amorphous In37Si28Zn27Hf8 oxide was studied in r2SCAN+rVV10 (remark: a learned potential made the glass), where its density equals 5.533 g/cm³, its Young's modulus equals 101 GPa, its mean coordination of the cations equals 4.88, its mean bond length equals 1.998 Å and its formation energy equals -2.31 eV/atom.

Within r2SCAN+rVV10, glassy 75HfO₂-25MgO (mol%) (remark: a learned potential made the glass) is found to have a density of 8.394 g/cm³, a Young's modulus of 145 GPa, a mean coordination of the cations of 6.06, a mean bond length of 2.091 Å and a formation energy of -3.58 eV/atom.

glassy 48TiO₂-40.2ZrO₂-11.7Nb₂O₅ (mol%) was studied in r2SCAN meta-GGA (remark: a learned potential made the glass), where its static dielectric constant equals 26.9.

Within r2SCAN+rVV10, glassy 51.8TiO₂-31.1SiO₂-13.5HfO₂-3.6Al₂O₃ (mol%) (remark: a learned potential made the glass) is found to have a density of 3.978 g/cm³, a Young's modulus of 92.8 GPa, a mean coordination of the cations of 4.95, a mean bond length of 1.864 Å and a formation energy of -3.21 eV/atom.

Within r2SCAN meta-GGA, glassy 52HfO₂-27TiO₂-21SrO (mol%) (remark: a learned potential made the glass) is found to have a static dielectric constant of 19.1.

glassy 72.8SnO₂-15.6Ga₂O₃-11.6WO₃ (mol%) was studied in r2SCAN meta-GGA (remark: a learned potential made the glass), where its static dielectric constant equals 13.0.

Within r2SCAN with HSE06's shift, glassy Ge₃₇Sb₁₄Te₃₉Se₁₀ (remark: a learned potential made the glass; this method failed a lab check: Tauc gap, between like materials) is found to have a calculated Tauc gap of 0.494 eV.

Within r2SCAN+rVV10, glassy 65SnO₂-18ZnO-17HfO₂ (mol%) (remark: a learned potential made the glass) is found to have a density of 6.939 g/cm³, a Young's modulus of 129 GPa, a mean coordination of the cations of 5.68, a mean bond length of 2.065 Å and a formation energy of -2.07 eV/atom.

glassy 78ZrO₂-22Y₂O₃ (mol%) was studied in r2SCAN meta-GGA (remark: a learned potential made the glass), where its static dielectric constant equals 24.4.

Within r2SCAN with HSE06's shift, glassy Sb₃₅As₂₀Se₄₅ (remark: a learned potential made the glass; this method failed a lab check: Tauc gap, between like materials) is found to have a calculated Tauc gap of 1.16 eV.

Within a learned potential, glassy As₁₈Sb₁₃Te₅₆.₆Se₁₂.₄ is found to have a density of 5.555 g/cm³, a number density of 30.05 atoms/nm³ and a mean coordination of 2.64.

glassy Si₅₀S₅₀ was studied in r2SCAN meta-GGA (remark: a learned potential made the glass), where its static dielectric constant equals 7.01.

Within r2SCAN meta-GGA, glassy 87.2HfO₂-6.4La₂O₃-6.4SiO₂ (mol%) (remark: a learned potential made the glass) is found to have a static dielectric constant of 19.1.

Within r2SCAN meta-GGA, glassy 70.1HfO₂-22.7Y₂O₃-7.1Al₂O₃ (mol%) (remark: a learned potential made the glass) is found to have a static dielectric constant of 19.1.

Within r2SCAN+rVV10, glassy Sb₂₆Se₇₄ (remark: a learned potential made the glass) is found to have a density of 4.957 g/cm³, a Young's modulus of 18.0 GPa and a formation energy of -0.0745 eV/atom.

amorphous Zr58La42 oxide was studied in r2SCAN meta-GGA (remark: a learned potential made the glass), where its static dielectric constant equals 24.4.